Computed values

Calculations on the reaction Ru(C6H6)(tmm)* → Ru(tmm)* + C6H6* on Ru(0001) precovered with 7.5 NH per nm² (1.59 nm² cell, tmm: trimethylenemethane) with harmonic transition-state theory on rev-vdW-DF2 (remark: this method missed its lab check on clean surfaces' barriers; the layer has a lower arrangement that the search missed; the path may rise further; any barrier to entering the layer is left out; only an estimate, as no saddle converged; may be too fast, as any rise to the separated fragments isn't counted) yield a common logarithm of the reaction probability per surface collision from the gas phase at 300 °C, layer blocking not included of -5.3.